{"formula": "Hg2GeS4", "sg": "I-42m", "xc": "GW (G0W0 from r2SCAN)", "calculated smallest direct gap [eV]": 2.164, "median energy of the optical transitions [eV]": 6.108}